Simulation summary

| Compound | Space group | System | Theory | Remark | Result |
|---|---|---|---|---|---|
| Y₃Tl | Pm3̄m, No. 221 | +1.5% biaxial strain in the (111) plane, other dimensions held | DFT-PBEsol | without LO-TO splitting | ω_max(Γ) 168 1/cm |
| Ba2Zn2GeSn | P-6m2 | -1.5% uniaxial strain along [0001] | DFT-r2SCAN | - | volume per atom 29.5 Å3/atom |
| Mo₂Ti₃Hf₂N₇ | R3m, No. 160 | - | DFT-PBEsol | - | calculated bandgap energy 0.00 eV |
| Hf3GeO8 | I-42m | - | DFT-r2SCAN | - | shear modulus (VRH average) 52.81 GPa; E_Hill 147.2 GPa; second-order elastic constant C11 402.0 GPa; second-order elastic constant C12 218.7 GPa; second-order elastic constant C13 123.5 GPa |